Computed values

According to r2SCAN ΔSCF on r2SCAN+rVV10 geometries, a C atom (in a molecule with no bond to the surface; bonded to 2 O and C) of intact adsorbed acetic acid on amorphous Si3N4 with areal densities of 4.3 × 10¹⁴ NH2/cm² and 4.3 × 10¹⁴ NH/cm² (coverage 0.86 per nm²) (remark: its lab check passed, but had no case like this; one small patch, and a learned potential made the glass; the surface is metastable, as it has a lower form; less sure, as electrons probably drifted into a level that the hole pulls down) has a C 1s core-level binding energy (CLBE, from the surface's pre-adsorption vacuum level, aligned to one measured peak) of 292.97 eV.
According to HSE06 ΔSCF on r2SCAN+rVV10 geometries, a surface C atom (bonded to 3 H, and to O of the adsorbate; 1.0 Å below the adsorbate-free surface's top heavy atom) beside reacted O2 (turned into CH3O2 (with CH3 from the slab, on Si)) on amorphous SiO2 with 2.1 OSiMe3 and 2.1 OH per nm² (coverage 0.69 per nm²) (remark: its lab check passed, but had no case like this; one small patch, and a learned potential made the glass; the surface is metastable, as it has a lower form; other products may be lower) has a C 1s core-level binding energy (CLBE, from the surface's pre-adsorption vacuum level, aligned to one measured peak) of 291.31 eV.
At the PBEsol ΔSCF on r2SCAN+rVV10 geometries level, a C atom (in C2H6Al; bonded to 3 H and Al) of the adsorbed product of the step O-H* + AlMe3 → O-AlMe2* + CH4 on hydroxylated monoclinic HfO2(-111) surface (2.3 terminal OH/nm², 2.3 bridging OH/nm²) (coverage 0.76 per nm²) (remark: its lab check passed, but had no case like this; the product may have lower forms) shows a C 1s core-level binding energy (CLBE, from the surface's pre-adsorption vacuum level, aligned to one measured peak) of 288.44 eV.